Calculated properties

compound & space group & case & functional & remark & result \\
\hline
the gas-phase protolysis TaH(CH3)3Cl + H2 → TaH2(CH3)3 + HCl & - & - & PBE0-D3(BJ)//ωB97X-D3(BJ) & the same calculation in ωB97M-V missed its lab check on transition metals' reaction enthalpies & ΔH_rxn at 298 K 165.4 kJ mol⁻¹ \\
uncovered (110) surface of TiO2 with the rutile structure & - & ordered monolayer of the thiol C11H22S (R-SH → RS* + H*, R = undec-10-enyl, H* on a surface anion), packing density 2.61 molecules/nm², 1 per supercell & rev-vdW-DF2 & this kind of calculation missed its lab check; sensitive to the slab's thickness; such changes were mostly too negative; protons moved, so the layer isn't quite the equation's product & coating-induced work function change Δφ from the vacuum level shift under flat-band conditions -1.21 eV \\
orthorhombic Mo2C & Pbcn, No. 60 & tin at an interstitial site & optB86b-vdW on r2SCAN geometries & not checked against measurements & dissolution energy of Sn, referenced to bulk Sn 7.36 eV \\
monoclinic HfO2 & P21/c & Si on Hf's site next to interstitial Cu, charge +2, spin 1/2, about C1 symmetry & HSE06 hybrid DFT & - & total spin population on the Cu atoms 0.68 electrons; total spin population on the Hf atoms -0.01 electrons; total spin population on the O atoms 0.33 electrons; total spin population on the Si atoms 0.00 electrons \\
amorphous indium gallium oxide with an atomic In:Ga ratio of 1:2 & - & hydroxyl's H at an O vacancy holding two H (charge +2) & LAK on r2SCAN geometries & such values missed their lab check, which had only other elements; a learned potential made the glass; some sites aren't minima in HSE06; some sites include a lasting rearrangement of the glass & site-averaged ²H NMR quadrupolar coupling magnitude C_Q (8 sites) 0.245 MHz; unsigned quadrupolar coupling C_Q of the ²H nucleus, lowest value among 8 sites 0.187 MHz; ²H quadrupole coupling e²qQ/h (C_Q), largest magnitude among 8 sites 0.283 MHz; site-to-site variation in the absolute ²H quadrupole coupling constant C_Q (1σ, 8 sites) 0.035 MHz \\
the aqueous cleavage of the Si-O bond of Si(CF3)(OH)2-OSiH3 (a cluster model of a low-k film or a silane's monolayer) by water & - & 3 further explicit waters, in pure water, associative path & LC-ωPBE-D3(BJ)/SMD//B3LYP-D4 & this method missed its lab check & relative Gibbs energy of the post-reaction complex (25 °C, separated reactants as zero) 21.1 kJ mol⁻¹ \\
Si0.5Ge0.5(100)-(2×1), with one H on each dimer atom & - & etch step (*Ge)2(*SiH)Ge• + FNO(g) → (*Ge)2(*SiH)GeF + NO(g) (the dangling bond taking F from FNO), 1.22 nm² cell & r2SCAN+rVV10 & one random arrangement of the alloy & ZPVE term in ΔE_r (sep. reactants → sep. products) -0.02 eV \\
rhombohedral BaTiO3 & - & bismuth incorporated on the barium sublattice & r2SCAN meta-GGA & - & QTAIM charge of the Bi atom with the defect in the +1 charge state 1.95 e \\
otherwise uncovered (110) surface of AlSb & - & reaction H2(g) + Cl* → H* + HCl(g) (exchange with a surface group; the molecule's H atom bonds to the surface group's Cl atom, and the rest of the molecule stays on the surface) at a surface Al atom, with an H-terminated Sb neighbour, 1.61 nm² supercell & rev-vdW-DF2//r2SCAN+rVV10 & not checked against measurements & activation barrier relative to the start of the reaction pathway 1.71 eV; transition state energy with respect to the isolated reactants 1.63 eV; energetic span δE, max(E_j − E_i) with state j after state i, desorption included 1.71 eV \\
antimony interstitial in amorphous SiBCN with 8% hydrogen & - & q = +3, midgap Fermi level, mean over the most stable site in each supercell & r2SCAN meta-GGA & not checked against measurements; the glass is a bond-switching model; the guest binds to a flaw of the glass in some cells; the glass settled further in some cells & dissolution energy relative to bulk Sb 3.37 eV; solution energy relative to a free Sb atom 0.83 eV \\
Si–N bond-breaking reaction of the SiCN model cluster Si(CH3)(NH2)2-NHSiH3 with HO2⁻ (O–O bond retained) in water & - & 1 M etchant, 3 more waters treated explicitly, associative channel & B3LYP-D4/C-PCM & this method missed its lab check; ωB97M-V's Si-N barriers are far below those from measured etch rates & free energy difference at 25 °C between the two points that fix the ωB97M-V barrier (upper minus lower) 78.1 kJ mol⁻¹ \\
pristine GaAs(110) & - & C atom (bonded to 3 F and C; C-F 1.33 to 1.36 Å, C-C 1.53 Å) of intact adsorbed hexafluoroacetylacetone (enol), adsorbed at an areal density of 0.74/nm² & r2SCAN ΔSCF on r2SCAN+rVV10 geometries & its lab check passed, but had no case like this; less sure, as electrons probably drifted into a level that the hole pulls down & C 1s core-level binding energy (CLBE, from the surface's pre-adsorption vacuum level, aligned to one measured peak) 296.77 eV \\
polar orthorhombic (Pca21) HfO2 with Ba on 3.12% of the cation sites and Mo on 3.12% of the cation sites & - & zero external stress, single Hf30BaMoO64 SQS cell, concerted ferroelectric switching by O migration across the cation layers via Pbcm & r2SCAN meta-GGA & not checked against measurements & polarisation switching barrier 159.3 meV per formula unit; energy difference between the reversed and initial states at fixed dopant positions 2.7 meV per formula unit; spontaneous polarization P_s (half the switched charge along c) 70.5 μC/cm² \\
initially bare GaN(10-10) surface at HBr coverage of 2.0 nm⁻² & - & 0.99 nm² slab cell & r2SCAN+rVV10 & - & ⟨q_Bader⟩ before modification, surface Ga sites taking up 1 added Br 1.55 e; final-state mean Bader charge of surface gallium bonded to 1 added Br 1.63 e; starting mean length of the surviving Ga–N back bonds at surface Ga to which 1 added Br will be bonded 1.867 Å; average backbond length to N after the modification for surface Ga bound to 1 of the added Br (intact backbonds only) 1.935 Å \\
am-Ga2O3 & - & Ga atom (bonded to 4 O; 3.70 Å from the defect) at an O vacancy holding one H (charge +1; as H on metal; the missing O was bonded to 3 Ga; nearest metals Ga at 1.9 Å, Ga at 2.0 Å, Ga at 2.4 Å, Ga at 2.8 Å and Ga at 3.6 Å) & HSE06 on r2SCAN geometries & such values missed their lab check; a learned potential made the glass & NQCC C_Q for Ga-71 -16.9 MHz \\
gaseous CdI & - & name: cadmium monoiodide & binary-encounter-Bethe (BEB) theory on G0W0 levels//ωB97X-D3(BJ) & not checked against measurements & electron-impact TICS at 10 eV 0.587 Å²; electron-impact TICS at 12 eV 2.00 Å²; electron-impact TICS at 15 eV 3.98 Å²; electron-impact TICS at 20 eV 6.28 Å²; electron-impact TICS at 30 eV 9.17 Å²; electron-impact TICS at 50 eV 10.7 Å² \\
3C-GaP & - & zinc incorporated on the gallium sublattice neighboring cadmium incorporated on the gallium sublattice, charge -1, spin 1/2, about Cs symmetry, nucleus: P with 3 Ga at 2.33 to 2.35 Å and 1 Cd at 2.51 Å, 4.07 Å from the atom with the most spin & r2SCAN on HSE06 geometries & the isotropic part lacks core polarization & ³¹P Fermi contact hyperfine constant 51.9 MHz; dipolar ³¹P hyperfine coupling T (A∥ = A_iso + 2T) 31.2 MHz \\
clean m-ZrO2(-111) & - & F atom (bonded to W; F-W 1.85 Å) of intact adsorbed WF6, adsorbed at an areal density of 0.75/nm² & r2SCAN ΔSCF on r2SCAN+rVV10 geometries & its lab check passed, but had no case like this; at best metastable, as a reacted form is lower; less sure, as electrons probably drifted into a level that the hole pulls down & F 1s core-level binding energy (CLBE, from the surface's pre-adsorption vacuum level, aligned to one measured peak) 690.57 eV \\
cubic Co & Fm-3m, No. 225 & Sn impurity on the (111) surface, tin adatom in a threefold fcc hollow of the terrace, coverage of one atom per 7.3 Å of step, on unreconstructed vicinal (332) with terraces of width 11.3 Å and close-packed B steps exposing triangular microfacets & DFT (PBEsol) & converged only to about 0.04 eV & change in work function (Φ − Φ_clean) -0.33 eV \\
2H-MoSe2 & P63/mmc, No. 194 & calcium incorporated on the molybdenum sublattice & DD-RSH-CAM & this charge state isn't settled & Ca–Se nearest-neighbour bond length for charge -3 2.70 Å; Ca displacement from the ideal lattice site, charge state -3 0.02 Å \\
4H-SiC & - & antisite silicon on the carbon sublattice neighboring fluorine incorporated on the carbon sublattice, 4H polytype, charge 0, spin 1/2, on the quasi-cubic site of C and the quasi-cubic site of C, about C1 symmetry, nucleus: Si with 4 Si at 2.17 to 2.21 Å, part of the defect, 3.51 Å from the atom with the most spin & PBEsol on HSE06 geometries & the isotropic part lacks core polarization & ²⁹Si isotropic hf coupling (A_xx + A_yy + A_zz)/3 -12.7 MHz; ²⁹Si anisotropic HFCC A_aniso (A∥ = A_iso + 2A_aniso) -2.15 MHz \\
the gas-phase dissociative electron attachment e⁻ + TiH(iPr)3 → Ti(iPr)3 + H⁻ & - & - & r2SCAN-D4//ωB97X-D3(BJ) & not checked against measurements & thermochemical threshold at 0 K 2.21 eV \\
interstitial C at the coincidence interface of Al3Sc(111) with N-terminated wurtzite AlN(000-1) & - & solute coverage 1 atom per 1.16 nm², 4:13 coincidence cell, 13.9° rotation, AlN strained 3.2% and 3.2% & RPBE & the same calculation in r2SCAN missed its lab check; an idealized interface, with no sites tried inside the AlN; the conductor would break within itself first; the fracture surfaces are metastable & free-surface minus interface segregation energy per solute atom (Rice-Wang, negative = embrittling), with the solute on the Al3Sc fracture surface 0.29 eV \\
low quartz SiO2(0001) with 9.7 F per square nanometre plus 0.7 adsorbed HF per square nanometre & - & 1.44 nm² slab cell & rev-vdW-DF2//r2SCAN+rVV10 & a rebuilt layer, which a real surface needn't reach & shift of the vacuum level from the unmodified surface, relative to the potential deep in the slab -0.05 eV \\
pristine Mo(110) slab & - & band of the antisymmetric Mo-B stretch of B bonded to four Mo (mixed with the antisymmetric stretch of H bonded to B and Mo; one mode per cell) at the reacting site after the step BH3 → BH2* + H*, 1.1 nm² per periodic cell & r2SCAN+rVV10 & not checked against measurements; the product may have lower forms & surface-normal component of the infrared intensity per cell 0.0 km/mol \\
wurtzite AlN & P63mc, No. 186 & nickel incorporated on the aluminum sublattice, charge +1, spin 1, about C3v symmetry, nucleus: Ni with 4 N at 1.89 to 1.93 Å, part of the defect and with the most spin & r2SCAN on HSE06 geometries & transition-metal guests' couplings missed their lab check; may be spin-contaminated; the orbital term is left out, and may be large & axial nickel-61 hyperfine coupling constant b (convention A∥ = a + 2b) 29.4 MHz \\
cleavage of the In–O bond by HCl in water for the InCl2(H2O)-OIn(OH)2(H2O) cluster model of In2O3 & - & 3 additional explicit water molecules, 1 M preassociated etchant, incoming ligand binds to the metal first & LC-ωPBE-D3(BJ)/SMD//B3LYP-D4 & this method missed its lab check; the change with temperature is unreliable; the metal has fewer neighbors than in many solids, so may react far more easily than its film; the metal may hold too few waters; ωB97M-V's barriers on metals are below measured ones; forms with a further bridge, which can be much lower, were left out & log10 of the per-bond transition state theory rate in s⁻¹ at 80 °C with 1 M preformed etchant complex 7.0 \\
cubic RuAl & Pm-3m, No. 221 & vacancy-assisted cadmium migration, at an Al lattice site with a paired Al vacancy, rich limits bounded by the pure elements or by spontaneously forming vacancies, no competing compounds included & PBEsol on r2SCAN geometries & the same calculation in r2SCAN missed its lab check; a structure wasn't relaxed in its final electronic state; an upper bound; the vacancy wasn't relaxed in its final electronic state; diffusion in real samples may be far faster & activation energy for diffusion including vacancy formation in the ruthenium-rich limit 5.58 eV; activation energy for diffusion including vacancy formation in the aluminum-rich limit 6.84 eV \\
MgO & Fm-3m & interstitial Zn, neutral, 1e20 defects/cm³ & r2SCAN + T-matrix and Boltzmann transport & this method missed its lab check & lattice thermal conductivity at room temperature with defect scattering from force-constant changes only (defect mass neglected) 30.6 W/mK \\
InAs (F-43m) with P on 1.56% of the As sites (2.8×10²⁰ cm⁻³) & - & periodic array of neutral dopants, at the undoped r2SCAN+rVV10 lattice, site symmetry -43m & r2SCAN meta-GGA & not checked against measurements & average bond length around P 2.571 Å; displacement of the P atom from its ideal lattice site 0.00 Å; average distance from the original host atom to its nearest neighbors before substitution 2.634 Å \\
3C-SiC:Se (F-43m, 1.56% of C sites, [Se] = 7.6×10²⁰ cm⁻³) & - & neutral dopants on a regular lattice, r2SCAN cell of the dopant-free crystal, SOC off & TASK on r2SCAN geometries & not checked against measurements & band velocity at E_F normalised to the undoped value after correction for band folding by the dopant array 1.01; spectral weight of the unfolded band at the Fermi surface 76 %; Se contribution to the band at the Fermi level 2.8 %; host band weight on the substitution site before doping (at the Fermi surface) 0.4 % \\
amorphous In-Ga-Zn oxide (In:Ga:Zn = 1:4:1) & - & Ga atom (bonded to 4 O; 3.73 Å from the defect) at an O vacancy (charge +2; the missing O was bonded to 2 Ga and 1 Zn; nearest metals Ga at 2.0 Å, Ga at 2.3 Å, Ga at 2.6 Å, Zn at 2.7 Å and In at 3.4 Å) & r2SCAN meta-GGA & not checked against measurements; a learned potential made the glass; includes a lasting rearrangement of the glass; without the cell's charged background, about 0.2 eV higher per unit of positive charge; with the core hole its sign may differ & ΔE_B(Ga 1s, initial state) with respect to the pristine-film Ga average 0.10 eV; defect-induced initial-state shift in the Ga 1s binding energy of the same atom 0.21 eV \\